Calculated properties

| compound | symmetry | system | functional | remark | result |
|---|---|---|---|---|---|
| tetragonal CeCu2Si2 (cerium copper silicide) | No. 139 | (100)-oriented surface, 4.0 Å thick layer | r2SCAN meta-GGA | - | work function Φ 3.84 eV |
| CsRbOsO4 | I-4 | Ca substituting for Rb, 1 in 4 | r2SCAN+D3(BJ) | - | net μ_spin per cell 1 μ_B; max. atomic spin moment ms 0.115 μ_B |
| Na2NiCrF7 | Imma | neutral F vacancy (next to 1 Cr and 1 Ni), 44-atom cell, from the pure elements | r2SCAN meta-GGA | not the ground state | E_form 5.46 eV |
| tetragonal ordered Cs0.5Rb0.5BrF(100) surface | No. 107 | 4.2 Å thick layer | r2SCAN+D3(BJ) | - | conduction band minimum below the vacuum level 2.36 eV |
| hexagonal Hf6PtSe2 (hafnium platinum selenide) | No. 189 | - | SCAN+rVV10 | doubtful: it includes the strain energy of another functional's geometry | ΔHf -0.83 eV per atom |
| monoclinic CdZn2Se3 (cadmium zinc selenide) | No. 9 | point defect I_{Se} (site 3 of 3), 1 in every 18 substituted | HSE06 hybrid DFT | - | theoretical widest DOS gap near the Fermi level EF 1.827 eV; theoretical occupied-unoccupied gap 0.000 eV |
| Hf2Ta2CN3 | P-3m1 | - | HSE06 hybrid DFT | doubtful: it includes the strain energy of another functional's geometry | ΔHf -1.33 eV per atom |
| tetragonal WGe2 (tungsten digermanide) | No. 139 | point defect Pb_{W}, 20% Pb substitution | OFR2 | - | electronic density of states near the Fermi level (within about 0.4 eV) 0.377 states/eV per atom |
| monoclinic MgCu2SiSe3Te | No. 8 | - | HSE06 hybrid DFT | - | smallest interatomic separation 2.296 angstrom |
| La6Sb2AsTe3 | P-1 | K substituting for La (next to 2 As, 1 Sb and 3 Te), 1 in 18 | SOGGA11 | doubtful: it includes the strain energy of another functional's geometry | substitution energy 2.80 eV |
| rhombohedral ordered Sn0.1Ge0.8Si0.1 | No. 160 | point defect C_{Ge} (site 4 of 8), 1 in every 24 substituted | r2SCAN meta-GGA | - | unit-cell parameter a 4.008 angstrom; cell parameter along the c axis 49.18 angstrom; mean dopant-site bond length (CN = 4) 2.080 angstrom; volume change per atom -3.778 % |
| orthorhombic Rb3TaSe3Te | No. 36 | - | r2SCAN meta-GGA | - | me* 1.04 mₑ |
| Fe3Sn7 | Im-3m | - | r2SCAN meta-GGA | - | unit-cell parameter a 9.171 angstrom |
| Hf3Cu4Ge2 | P-62m | - | r2SCAN-L | - | electronic density of states near the Fermi level (within about 0.4 eV) 0.333 states/eV per atom |
| Ti6Ga2As | P-62m | - | optB88-vdW | doubtful: it includes the strain energy of another functional's geometry | ΔHf -0.53 eV per atom |
| γ-calcium sulfate | No. 181 | point defect Mg_{Ca}, 1 in every 6 substituted | r2SCAN meta-GGA | - | unit-cell parameter a 6.931 angstrom; cell parameter along the c axis 6.266 angstrom; mean dopant-site bond length (CN = 8) 2.413 angstrom; volume change per atom -2.589 % |